| Formula | Space group | Case | Method | Remark | Result |
|---|---|---|---|---|---|
| In<sub>2</sub>Au<sub>4</sub>BiSb | No. 38 | -1.6% uniaxial strain along [010] | r²SCAN | doubtful | E(ε) − E(0) 0.611 meV/atom |
| CaCoS<sub>2</sub>O<sub>8</sub> | No. 12 | -0.5% uniaxial strain along [100] | MACE-MPA-0 (machine-learned potential) | - | E(ε) − E(0) 0.073 meV/atom; σ (uniaxial, tension positive) -0.362 GPa |
| SnGeSi<sub>7</sub>C<sub>3</sub> | No. 8 | -4.5% biaxial strain in the (001) plane | PET-OMat-S (machine-learned potential) | - | E(ε) − E(0) 43.47 meV/atom; mean in-plane stress (negative in compression) -9.637 GPa |
| Sr<sub>4</sub>NbSb<sub>3</sub>O<sub>14</sub> | No. 8 | +1% biaxial strain in the (001) plane | SevenNet-l3i5 (machine-learned potential) | - | E(ε) − E(0) 2.165 meV/atom; mean in-plane stress (negative in compression) 2.347 GPa |
| In<sub>3</sub>Ga<sub>3</sub>PSb<sub>5</sub> | No. 6 | +2.4% uniaxial strain along [001], other dimensions held | GGA-PBEsol | - | E(ε) − E(0) 4.953 meV/atom; σ (uniaxial, tension positive) 2.238 GPa |
| Zr<sub>3</sub>PtS<sub>6</sub>Se<sub>2</sub> | No. 156 | -1.5% biaxial strain in the (0001) plane | rev-vdW-DF2 | - | E(ε) − E(0) 5.289 meV/atom; mean in-plane stress (negative in compression) -2.458 GPa |
| TaNb<sub>3</sub>P<sub>8</sub> | No. 1 | +3.6% biaxial strain in the (001) plane | r²SCAN | - | E(ε) − E(0) 37.16 meV/atom; mean in-plane stress (negative in compression) 9.680 GPa |
| InGa4Al2Sb7 | R3m | -3% biaxial strain in the (0001) plane | PET-OMAD-S (machine-learned potential) | - | E(ε) − E(0) 17.48 meV/atom; mean in-plane stress (negative in compression) -3.293 GPa |
| Sn3Si2 | R3m | +1.6% uniaxial strain along [11-20] | GGA-PBEsol | - | E(ε) − E(0) 1.877 meV/atom; σ (uniaxial, tension positive) 1.314 GPa |
| Pb<sub>3</sub>Ge<sub>2</sub>Sn | No. 119 | -2.25% biaxial strain in the (001) plane | PET-MAD-S 1.6 (machine-learned potential) | - | E(ε) − E(0) 5.987 meV/atom; mean in-plane stress (negative in compression) -1.228 GPa |
| RbLi3S2 | C2/m | +2.25% biaxial strain in the (100) plane | DFT-LDA | - | E(ε) − E(0) 3.385 meV/atom; mean in-plane stress (negative in compression) 1.214 GPa |
| SnGe5 | P21/m | +1.5% biaxial strain in the (001) plane, other dimensions held | MACE-MPA-0 (machine-learned potential) | - | E(ε) − E(0) 4.950 meV/atom; mean in-plane stress (negative in compression) 2.005 GPa |
| Rh<sub>2</sub>Pt<sub>4</sub>In<sub>7</sub>Sn | No. 6 | +0.8% uniaxial strain along [100] | PET-MAD-S 1.6 (machine-learned potential) | - | E(ε) − E(0) 0.255 meV/atom; σ (uniaxial, tension positive) 0.473 GPa |
| NbV5 | P-3m1 | +2% uniaxial strain along [0001] | MACE-MPA-0 (machine-learned potential) | - | E(ε) − E(0) 1.279 meV/atom; σ (uniaxial, tension positive) 1.555 GPa |
| Co<sub>2</sub>GaGe | No. 225 | +2.25% uniaxial strain along [111] | PET-OMat-S (machine-learned potential) | - | E(ε) − E(0) 2.307 meV/atom; σ (uniaxial, tension positive) 2.520 GPa |
| monoclinic ZnWO<sub>4</sub> | - | +2% biaxial strain in the (010) plane | PET-MAD-S 1.6+D3(BJ) (machine-learned potential) | - | E(ε) − E(0) 6.756 meV/atom; mean in-plane stress (negative in compression) 4.894 GPa |